PET-MAD-S 1.6 (machine-learned potential) predicts that monoclinic ordered Sn0.25Ge0.375Si0.375 in Cm, #8 (+1% [100] uniaxial strain) has a V/N of 24.7 Å^3/atom.